Computed values

With HSE06 hybrid DFT, we obtain for ordered In1.5Al0.5O3 [R-3, No. 148] (remark: or more) a minimum same-k energy spacing from the lowest conduction band to the next near the conduction band minimum in HSE06 of 3 eV.
With HSE06 hybrid DFT, we obtain for Ag3NSeO3 [R3c, No. 161] (remark: or more) a minimum same-k energy spacing from the lowest conduction band to the next near the conduction band minimum in HSE06 of 3 eV.
With HSE06 hybrid DFT, we obtain for InGa3O6 [Cm] (remark: or more) a minimum same-k energy spacing from the lowest conduction band to the next near the conduction band minimum in HSE06 of 3 eV.
With HSE06 hybrid DFT, we obtain for ordered Sn0.5Ge0.5O2 [Cmmm, No. 65] (remark: or more) a minimum same-k energy spacing from the lowest conduction band to the next near the conduction band minimum in HSE06 of 3 eV.
With HSE06 hybrid DFT, we obtain for LuScN2 [R-3m] (remark: or more) a minimum same-k energy spacing from the lowest conduction band to the next near the conduction band minimum in HSE06 of 3 eV and a HSE06 minimum same-k energy spacing from the lowest conduction band to the next near the conduction band minimum (up to 5 eV) of 5.00 eV.